Calculated properties

crystal, symmetry, method, valence-band spin splitting Δv [meV], valence-band spin-splitting constant [eV Å], SOC-induced conduction-band spin splitting [meV], coefficient α of the linear-in-k spin splitting in the conduction band [eV Å]
LaAgF4, "P4/mmm, tetragonal", r²SCAN+SOC, 0.00, 0.00, 0.00, 0.00